First-principles data

formula & symmetry & system & functional & mean density of states in a window of roughly ±0.4 eV centred on EF [states/eV per atom] \\
\hline
TiRu5Si4 & #123 & substitutional Zn impurity at the Si site (site 2 of 2), 1 in 16 & PBEsol & 0.250 \\